When Cr substituting for Fe in Ba3Fe2SnO9 in P4/mmm (1 in 4) is calculated with DFT-HSE06, the substitution energy E_sub is -1.81 eV.
When a neutral vacant Sb site in Cd2 Cs1 K1 Sb2 in P-3m1 (24-atom supercell) is calculated with DD-r2SCANH (remark: doubtful: the moment doesn't fit the electron count, so bands are partly filled on this k-mesh), the theoretical energy gap between occupied and unoccupied states is 0.000 eV, the cell spin magnetic moment is 0.500 μ_B and the maximum atom-resolved spin moment is 0.030 μ_B.
When the (001) surface of K2TlBr3 in Immm (13.9 Å film) is calculated with DFT-HSE06, the valence band maximum below the vacuum level is 5.57 eV.
When Au1 Ni2 Zn1 in P4/mmm is calculated with GAM, the D(E) averaged from about 0.4 eV below to about 0.4 eV above EF is 1.026 states/eV per atom, the spin polarization near the Fermi level is -36.00 % and the maximum atom-resolved spin moment is 0.240 μ_B.
When a (10-10)-oriented Co1 Ni2 Zn1 surface in R-3m (t_film = 5.1 Å) is calculated with DFT-PBEsol, the surface energy per unit area is 2.22 J/m^2.
We ran r2SCAN+D3(BJ) on the (11-20) surface of HfNbWC3 in P3m1 (9.5 Å film) and found that its WF is 3.69 eV.
We ran DFT-PBEsol on Pt1 S4 Y5 in I4/mmm and found that its mean atomic volume is 21.1 Å³/atom.
We ran r2SCAN+rVV10 on a neutral vacant N site (site 2 of 7) in Al3 Ga3 In1 N7 in R3m (42-atom supercell, referenced to the pure elements) (remark: doubtful: it includes the strain energy of another functional's geometry) and found that its E_form is 3.57 eV.
We ran WC on a (110) thin film of Au3 Cu1 Hf2 (approximately 7 Å thick) and found that its WF is 4.31 eV.
When a (11-20)-oriented Au1 Mn4 N2 Ni1 surface in P-6m2 (t_film = 5.6 Å) is calculated with DFT-r2SCAN (remark: doubtful), the WF is 4.04 eV.
When Au3 Bi1 Sb1 Sn1 in Cmcm is calculated with DFT-r2SCAN, the ΔEf is -0.03 eV per atom.
When a neutral Co vacancy (next to 4 Co, 2 Fe and 6 Ni) in Fe4Co3Ni3 in Pm (40-atom cell) is calculated with DFT-r2SCAN (remark: doubtful: the cells may differ in a second way, such as a distortion that only some of them made, so their differences needn't come from the stated change), the D(E) averaged from about 0.4 eV below to about 0.4 eV above EF is 0.751 states/eV per atom, the spin polarization near the Fermi level is -65.85 %, the cell spin magnetic moment is 73.58 μ_B and the maximum atom-resolved spin moment is 3.030 μ_B.
We ran optB88-vdW on filled skutterudite Co4SnSb12 and found that its D(E) averaged from about 0.4 eV below to about 0.4 eV above EF is 0.386 states/eV per atom.
We ran PBEsol0 on Li8 Na7 Pb1 S8 in C2/m (closely spaced impurity pair) and found that its theoretical energy gap between occupied and unoccupied states is 2.148 eV.
We ran r2SCAN+SOC on a neutral vacant Mo site (next to 2 Mo, 2 Nb and 4 W) in Mo5 Nb1 W2 in I4/mmm (32-atom supercell, referenced to the pure elements) (remark: doubtful: it includes the strain energy of another functional's geometry) and found that its E_form is 3.61 eV.
We ran DFT-PBEsol on Ca6O5F in C2/m (remark: without LO-TO splitting) and found that its highest phonon wavenumber at q = 0 (without LO–TO splitting) is 427 cm-1.
When TaNb2Mo13 in P4/mmm is calculated with DFT-PBEsol, the polycrystalline shear wave velocity is 3.409 km s⁻¹ and the elastic Debye temperature θD is 452.8 K.
We ran SG4 on Rh1 Y2 Zn6 in P-3m1 and found that its D(E) averaged from about 0.2 eV below to about 0.2 eV above EF is 0.607 states/eV per atom.
When Al1 Cu1 La1 Si2 in I-4m2 is calculated with DFT-r2SCAN, the unit cell dimension a is 4.122 Å, the cell length c is 10.68 Å, the calculated density is 5.229 g/cm^3, the mean nearest-neighbor separation is 2.630 Å and the shortest interatomic distance is 2.484 Å.
When a sheet of WMo4S5Se5 in Cm (1 layer) is calculated with optB88-vdW (remark: doubtful), the valence band maximum below the vacuum level is 5.81 eV.
We ran DFT-HSE06 on Pb2Cd2SnSe5 in R-3m (remark: doubtful: it includes the strain energy of another functional's geometry) and found that its ΔEf is -0.56 eV per atom.
When Co on the Zr site in Ge1 O4 Zr1 in I4_1/a (x_Co = 10%) is calculated with DFT-PBEsol, the theoretical widest DOS gap near the Fermi level EF is 2.304 eV and the theoretical energy gap between occupied and unoccupied states is 0.366 eV.
When the (101) surface of Ba4Sr4Ca5 in I4/m (16.5 Å film) is calculated with DFT-r2SCAN, the D(E) averaged from about 0.2 eV below to about 0.2 eV above EF is 1.408 states/eV per atom.
We ran DFT-HSE06 on neutral antisite Sn on the Se sublattice (site 3 of 3) in Pb5 S3 Se3 Sn1 in Pm (24-atom supercell, referenced to the pure elements) (remark: doubtful: it includes the strain energy of another functional's geometry) and found that its E_form is 2.54 eV.
We ran PET-OMAD-S (machine-learned potential) on a (010)-oriented N1 Nb1 Ta1 surface in P2_1/m (t_film = 4.6 Å) and found that its surface energy per unit area is 2.79 J/m^2.
When a (100)-oriented Co1 Sc1 Zr2 surface in Pnma (t_film = 9.2 Å) is calculated with DFT-HSE06, the D(E) averaged from about 0.2 eV below to about 0.2 eV above EF is 0.840 states/eV per atom.
When a sheet of In2TeS in R3m (1 layer) is calculated with DFT (LDA) (remark: doubtful), the conduction band minimum below the vacuum level is 5.09 eV.
When the (11-20) surface of HfZrN2 in P-6m2 (7.9 Å film) is calculated with optB88-vdW, the theoretical electronic band gap is 0.00 eV.
When a (110)-oriented La1 O1 S1 surface in Cmce (t_film = 10.7 Å) is calculated with DFT (LDA) (remark: doubtful: it includes the strain energy of another functional's geometry), the surface energy per unit area is 1.10 J/m^2.
When Cl substituting for S (site 3 of 6) in TiSn3S6Te2 in P3m1 (1 in 24) is calculated with r2SCAN+D3(BJ)-ATM, the substitution energy E_sub is -0.04 eV.
When Fe on the Mn site in Ga1 Ge1 Mn1 in P4/nmm (on 1 of 8 sublattice sites) is calculated with DFT-HSE06, the D(E) averaged from about 0.4 eV below to about 0.4 eV above EF is 0.269 states/eV per atom, the spin polarization near the Fermi level is -15.35 %, the cell spin magnetic moment is 27.02 μ_B and the maximum atom-resolved spin moment is 3.837 μ_B.
We ran DFT-PBEsol on a neutral vacant Zr site in Ge1 Si7 Ti6 Zr2 in Cm (32-atom supercell, referenced to the pure elements) and found that its E_form is 3.77 eV.